DFT results

(110)-oriented CoMn₂Sb surface (F4̄3m), 6.3-Å-thick slab
functional: vdW-DF-cx
remark: doubtful
net magnetic moment μ: 1.34 μ_B/atom

RuRh3, (100) film, about 8 Å thick, with Co for the outermost Ru
functional: DFT-PBEsol
net magnetic moment μ: 0.34 μ_B/atom

(0001)-oriented Cu₃Ni₂Pt surface (R3̄m), 6.3-Å-thick slab
functional: DFT-r2SCAN
remark: doubtful
net magnetic moment μ: 0.31 μ_B/atom

Ni₅Pt (P4/mmm)
functional: DFT (LDA)
net magnetic moment μ: 0.55 μ_B/atom

(001)-oriented Ni₈Te surface (I4/mmm), 5.4-Å-thick slab
functional: DFT-r2SCAN
net magnetic moment μ: 0.51 μ_B/atom

alpha-Sr2CrO4 (I4/mmm), (001) surface, 6.3 Å film
functional: DFT-r2SCAN
net magnetic moment μ: 0.29 μ_B/atom

(100)-oriented MnScGe surface (P4/nmm), 9.5-Å-thick slab
functional: vdW-DF2
net magnetic moment μ: 0.70 μ_B/atom

GdScO3 (P21/m)
functional: DFT-PBEsol
net magnetic moment μ: 1.40 μ_B/atom

(100)-oriented Ni₃CoFe₂ surface (Cmmm), 3.5-Å-thick slab
functional: DFT-r2SCAN
net magnetic moment μ: 1.76 μ_B/atom

β-USi2 (P6/mmm), (11-20) surface, 4.0 Å film
functional: DFT-HSE06
remark: doubtful: the cells may be in different spin or electronic states, so their differences needn't come from the stated change
net magnetic moment μ: 0.66 μ_B/atom

Cs2RuCl6 (Fm-3m), (110) surface, 7.2 Å film
functional: DFT-r2SCAN
net magnetic moment μ: 0.22 μ_B/atom

(101̄0)-oriented Fe₃VZr₂ surface (P6₃/mmc), 13.0-Å-thick slab
functional: DFT-PBEsol
remark: doubtful
net magnetic moment μ: 0.42 μ_B/atom

(311)-oriented L12 Pd₃Fe surface, 5.8-Å-thick slab
functional: DFT-r2SCAN
net magnetic moment μ: 1.12 μ_B/atom

ReMo₄S₉Te (Cm), two-dimensional crystal, 2L
functional: DFT-r2SCAN
net magnetic moment μ: 0.03 μ_B/atom

Fe4Ge, (110) film, about 9 Å thick, with Os for the outermost Fe
functional: HSEsol
net magnetic moment μ: 1.76 μ_B/atom

CoCa₂TeO₆ (P2₁/c)
functional: DFT-HSE06
net magnetic moment μ: 0.30 μ_B/atom